{"formula": "Co2NiCu2", "sg": "Imm2", "case": "+1% biaxial strain in the (010) plane", "xc": "MACE-MPA-0 (machine-learned potential)", "atomic volume [Å³ per atom]": 11.4}